DFT results

- monoclinic HfO₂ in #14, C-Sc pair (CO–ScHf), charge +1, spin 1, on the O site with 3 Hf at a mean 2.08 Å, about C1 symmetry, nucleus: O with 1 C at 1.32 Å, 1 Sc at 2.19 Å and 2 Hf at 2.32 to 2.76 Å, 1.32 Å from the atom with the most spin: PBEsol on HSE06 geometries (remark: the ground state is unsure) isotropic ¹⁷O hyperfine coupling a -5.22 MHz, axial ¹⁷O hyperfine coupling b (A∥ = a + 2b) 10.9 MHz, quadrupole coupling eQVzz/h of ¹⁷O -5.54 MHz, net spin on the atom (in its Voronoi cell) 0.273 electrons
- amorphous SiO₂ with a surface OH concentration of 4.1 per nm², reaction O-H* + O-GeI3* → (O)2GeI2* + HI (later ligand exchange; following O-H* + GeI4 → O-GeI3* + HI; the grafted Ge is bonded to one O of the surface), 1.45 nm² slab cell: transition-state theory on rev-vdW-DF2//r²SCAN+rVV10 (remark: r2SCAN+rVV10 missed its lab check on barriers; one patch of a glass that a learned potential made) log10 of the rate constant of crossing the barrier in s⁻¹ (100 °C) -6.9, log10 of the rate constant of crossing the barrier in s⁻¹ (200 °C) -2.9, log10 of the rate constant of crossing the barrier in s⁻¹ (300 °C) -0.3, log10 of the rate constant of crossing the barrier in s⁻¹ (400 °C) 1.5